DFT results

According to r²SCAN, La diffusing by the vacancy mechanism in hexagonal ZrB2 in P6/mmm (substitutional on the Zr site, paired with V_Zr) has a Bader charge of La (at the transition state) of 1.26 e, a magnetic moment of La (at the transition state) of 0 μB, a relaxation volume (at the transition state) of 14.1 Å³, a shortest La-B distance (at the transition state) of 2.61 Å and a shortest La-Zr distance (at the transition state) of 3.12 Å.
According to RPBE, Cl incorporated on the Pt sublattice in cubic PtAl2 in Fm-3m (remark: not checked against measurements) has a formation energy relative to that of Cl's most stable site (extreme Pt-rich limit, where a native defect costs no energy) of 0.10 eV.
According to r2SCAN+rVV10, rearranged fluorinated h-La2O3(0001) (with F) with 0.8 nm⁻² of O each swapped for 2 F (1.20 nm² supercell) has a mean Bader charge before the modification (surface La bonded to 1 F of the added atoms) of 2.20 e, a mean Bader charge after the modification (surface La bonded to 1 F of the added atoms) of 2.22 e, a mean length of the intact back bonds to F, O before the modification (surface La bonded to 1 F of the added atoms) of 2.450 Å and a mean length of the intact back bonds to F, O after the modification (surface La bonded to 1 F of the added atoms) of 2.450 Å.
At the HSE06 on r2SCAN geometries level, an H atom (neighbours Ga at 1.81 Å (which has 4 O), In at 1.96 Å (5 O), In at 2.23 Å (5 O); nearest O at 2.44 and 2.49 Å) at an O vacancy holding one H (charge +1; as H on metal; the missing O was bonded to 3 In and 1 Ga; nearest metals Ga at 2.0 Å, In at 2.1 Å, In at 2.2 Å, In at 2.4 Å and In at 3.6 Å) in a-In-Ga-O (cation ratio In:Ga = 3:1) (remark: such values missed their lab check, which had only other elements; a learned potential made the glass) shows a quadrupole coupling C_Q of ²H of -0.030 MHz and a field-gradient asymmetry η of 0.88.